Simulation summary

| Formula | Symmetry | Method | Remark | Result |
|---|---|---|---|---|
| CaHg(CO3)2 | R-3 | G0W0 with the Bethe-Salpeter equation (from r²SCAN) | estimated for the indirect exciton, with the direct one at 4.18 eV | calculated G0W0+BSE optical gap 3.33 eV |
| Ti4SnO10 | P4_2/mnm | G0W0 with the Bethe-Salpeter equation (from r²SCAN) | - | calculated G0W0+BSE optical gap 3.23 eV; G0W0-BSE energy of the first direct exciton 3.23 eV; calculated exciton binding energy included in the optical gap 0.29 eV |
| Ge8Se7S | P-1 | G0W0 with the Wannier-Mott model (from r²SCAN) | with the binding by the Wannier-Mott model | calculated G0W0+BSE optical gap 1.58 eV |
| Zn(SH)Br | P63mc | G0W0 with the Bethe-Salpeter equation (from r²SCAN) | estimated for the indirect exciton, with the direct one at 4.62 eV | calculated G0W0+BSE optical gap 4.46 eV |